First-principles data

| compound | symmetry | system | method | remark | top optical phonon [cm-1] |
|---|---|---|---|---|---|
| orthorhombic BiInS3 | Cmc21 | - | r2SCAN+D3(BJ) | without LO-TO splitting | 338 |
| cubic MgZrNi4 | F-43m | - | MACE-MPA-0 (machine-learned potential) | without LO-TO splitting | 288 |
| rhombohedral W2CoIr3 | R-3m | constrained to the Nb2CoIr3 lattice | DFT-HSE06 | without LO-TO splitting | 368 |
| cubic NbPtCu4 | F-43m | biaxially strained by -1.6% in the (110) plane | DFT-PBEsol | without LO-TO splitting | 402 |
| CdMgAsO4F | C2/c | - | DFT-r2SCAN | without LO-TO splitting | 862 |
| NbNi6Ga | P-6m2 | - | DFT-PBEsol | without LO-TO splitting | 284 |
| rhombohedral BeZn3TeS3 | R3m | - | HSE12 | without LO-TO splitting | 507 |
| tetragonal VCo2Zn | P4/mmm | +1.5% [110]/[001] shear strain | PET-OMat-S (machine-learned potential) | without LO-TO splitting | 273 |
| orthorhombic Ba2SrF6 | Immm | - | DFT-PBEsol | without LO-TO splitting | 313 |
| WAg2Ni | Pmmm | - | PET-OMat-S (machine-learned potential) | without LO-TO splitting | 238 |
| PtNi3Al4 | Cmmm | - | SevenNet-l3i5 (machine-learned potential) | doubtful: it relaxed to a cell whose proportions differ from the given one's by over 8%; without LO-TO splitting | 377 |
| monoclinic Rb3Ag2AuCl6 | C2/m | - | DFT-r2SCAN | without LO-TO splitting | 337 |